Computed values

Compound	Symmetry	Case	Method	Volume [Å³ per atom]
MoPt4	I4/m	-	mBEEF	14.6
Nb2W	#139	-	mBEEF	16.7
half-Heusler TiIrSb	F-43m	-	SCAN	18.8
Ba2TlSbO6	I4/m	at 12 GPa	PET-OMAD-S (machine-learned potential)	13.7
MgO2	Pa-3	-	PET-OMat-S (machine-learned potential)	9.8
Cs2TlCl3	Immm	+0.75% biaxial strain in the (001) plane	r²SCAN	39.8
InPSnS	#160	-	GGA-PBEsol	25.2
ordered Cu3Se1.5S0.5	#146	-	vdW-DF3-opt2	16.1
Rb2LiAlF6	#164	(11-20)-plane biaxial strain: -1%	PET-MAD-S 1.6 (machine-learned potential)	14.3
ordered Cs0.5Rb0.5CaAs	#99	-	r²SCAN	36.2
SrBeSbH	#156	-	HSE	19.0
spinel zinc gallate	#227	-	GGA-PBEsol	10.4